{"compound": "Cd1 Mg2 Se2 Te1", "space_group": "Cmc2_1, #36", "system": "(100) face, 6.5 Å thick layer", "method": "r2SCAN", "EA [eV]": 3.12}
{"compound": "O4 Pd1 Sr2", "space_group": "Pbam, #55", "system": "(010) face, 14.6 Å thick layer", "method": "r2SCAN+D3(BJ)-ATM", "EA [eV]": 3.05}
{"compound": "Pt2 S2 Se4 Sn1", "space_group": "C2/m, #12", "system": "2D sheet, 1-layer", "method": "rVV10", "EA [eV]": 4.68}
{"compound": "PbSnS2", "space_group": "P-3m1", "system": "(10-10) surface, 11.9 Å film", "method": "HISS", "EA [eV]": 3.82}
{"compound": "Mg1 Pb1 S1 Se1", "space_group": "P-6m2, #187", "system": "(11-20) face, 7.9 Å thick layer", "method": "PBEsol", "EA [eV]": 3.62}
{"compound": "H1 O1 S1 Y1", "space_group": "P2_1/m, #11", "system": "(010) face, 9.7 Å thick layer", "method": "LDA", "EA [eV]": 2.42}
{"compound": "S7 Se1 Sn3 Ti1", "space_group": "Pm, #6", "system": "2D sheet, 2-layer slab", "method": "HSE06+D3", "remark": "doubtful", "EA [eV]": 5.67}
{"compound": "H2 In1 O5 P1", "space_group": "P-1, #2", "system": "(100) face, 10.4 Å thick layer", "method": "PBEsol", "EA [eV]": 4.91}
{"compound": "Pb4 S1 Se2 Te1", "space_group": "P4/mmm, #123", "system": "(110) face, 15.4 Å thick layer", "method": "r2SCAN", "EA [eV]": 3.74}
{"compound": "CdIn4Sb4S", "space_group": "R3m", "system": "(11-20) surface, 4.5 Å film", "method": "HSEsol", "EA [eV]": 3.56}
{"compound": "SrSnS2", "space_group": "P21/m", "system": "(001) surface, 11.8 Å film", "method": "HISS", "EA [eV]": 1.93}
{"compound": "Br4 Nb1 O1 Tl1", "space_group": "C2, #5", "system": "2D sheet, 1-layer", "method": "r2SCAN+rVV10", "EA [eV]": 5.46}
{"compound": "Au1 Cl4 K5", "space_group": "C2/m, #12", "system": "(010) face, 6.7 Å thick layer", "method": "r2SCAN+rVV10", "EA [eV]": 1.25}
{"compound": "orthorhombic LuFeO3", "space_group": "Pnma", "system": "(100) surface, 5.5 Å film", "method": "HSE12s", "EA [eV]": 3.03}
{"compound": "Ge1 Te6 Ti1", "space_group": "C2/m, #12", "system": "2D sheet, 2-layer slab", "method": "MS1", "EA [eV]": 4.36}
{"compound": "Cd2Zn3Se2Te3", "space_group": "Cm", "system": "(010) surface, 6.4 Å film", "method": "r2SCAN", "EA [eV]": 3.56}